Calculated properties

Compound  Space group  System  Theory  WF [eV]  lab value
Gd1 Pd1 Si3(111)  #10  -  r2SCAN+rVV10  4.19  -
HoFe2B2  I4/mmm  (001) surface  DFT-r2SCAN  2.38  -
Lu3Cu4Si4  Immm  (114) surface  DFT-r2SCAN  4.10  -
Cu1 La2 Sb4(112)  #115  -  r2SCAN+rVV10  4.07  -
C1 Ti1 Zr1(101)  #74  -  DFT-r2SCAN  4.55  -
C3 Mo2 Ta2(201)  #12  -  DFT-r2SCAN  3.98  -
N5 Tm4 Zr1(001)  #87  -  DFT-r2SCAN  1.94  -
Ba3BiO  Pm-3m  (211) surface  r2SCAN+rVV10  2.39  -
L12 ScIn3(211)  -  -  DFT-r2SCAN  3.96  -
Hf3 N4 Y1(0001)  #194  -  DFT-r2SCAN  3.61  -
Cr1 Ta2(102)  #139  -  r2SCAN+rVV10  4.36  -
Pd5Si  C2/m  (011) surface  DFT-r2SCAN  4.78  -
Al1 Fe3 Sc2(02-21)  #166  -  DFT-r2SCAN  3.80  -
Ge4 Hf3 Sc2(21-3)  #14  -  DFT-r2SCAN  3.76  -
Ca1 In2 Pt1(112)  #63  -  r2SCAN+rVV10  3.94  -
B20 cobalt monosilicide(110)  -  spin polarization neglected  DFT-r2SCAN  5.06  CoSi (P213): work function = 4.87 eV (polycrystal)
Bi1 Cs1 Hg3(111)  #63  -  r2SCAN+rVV10  2.72  -
In3 Mg2 Y1(110)  #47  -  DFT-PBEsol  3.77  -
Hf2Zn  I4/mmm  (103) surface  r2SCAN+rVV10  4.45  -
Al1 Cu1 Zr4(11-21)  #187  -  DFT-r2SCAN  3.60  -
C3 Ta2 V2(101)  #12  -  DFT-r2SCAN  3.60  -
CuAl2-type Ta2Ni  I4/mcm  (312) surface, no spin  DFT-r2SCAN  4.25  -
Ni3Sn-type Ti3In(20-21)  -  -  DFT-r2SCAN  4.14  -
Au3Cd  Pm-3m  (110) surface  DFT-r2SCAN  4.67  -
Ca1 Rh2 Si1(110)  #62  -  DFT-r2SCAN  3.66  -
Ni4GeSi3  P21/m  (10-2) surface, no spin  DFT-r2SCAN  5.04  -
N1 Zr4(221)  #64  -  r2SCAN+rVV10  3.83  -
Cu1 Ge4 Hf2(041)  #63  -  DFT-r2SCAN  4.85  -
C2 Cr1 Ti1(10-10)  #194  spin polarization neglected  DFT-PBEsol  4.04  -
Ge1 Pd1 Sm1(101)  #62  -  DFT-r2SCAN  3.00  -
Al1 Hf1 Ti1(10-10)  #194  -  DFT-PBEsol  3.80  -
BaLaBi  I4/mmm  (001) surface  DFT-r2SCAN  1.78  -